Zr2PtNiSi4 in No. 6, +3% biaxial strain in the (100) plane by DFT (r2SCAN) → DOS near E_F (about ±0.2 eV) 0.486 states/eV per atom, strain energy E_s 17.97 meV/atom, direction-averaged in-plane stress σ_ip (positive for tension) 5.960 GPa
AgIn3 in No. 59 by MS-B86bl → DOS near E_F (about ±0.2 eV) 0.385 states/eV per atom
WC-type ZrSe in No. 187 by DFT (r2SCAN) → DOS near E_F (about ±0.2 eV) 0.091 states/eV per atom, Hill-averaged shear modulus G_H 78.15 GPa, Hill-averaged Young's modulus 194.3 GPa, C11 187.3 GPa, C12 79.15 GPa, C13 91.30 GPa
Nb2WCo4Cu in No. 47 by rev-vdW-DF2 → DOS near E_F (about ±0.2 eV) 0.885 states/eV per atom
SrNiS3 in No. 194 by DFT (PBEsol) → DOS near E_F (about ±0.2 eV) 0.526 states/eV per atom
AgTl5 in No. 123, on the lattice of AgIn5 by OFR2 → DOS near E_F (about ±0.2 eV) 0.442 states/eV per atom
Ba2RuPbS6 in P4/mmm by WC → DOS near E_F (about ±0.2 eV) 0.617 states/eV per atom, spin polarization around the Fermi energy -40.97 %, largest local magnetic moment (spin contribution) 1.772 μ_B
LaY2B6 in No. 166, +3% biaxial strain in the (0001) plane by DFT (r2SCAN) → DOS near E_F (about ±0.2 eV) 0.396 states/eV per atom, strain energy E_s 8.290 meV/atom, direction-averaged in-plane stress σ_ip (positive for tension) 2.659 GPa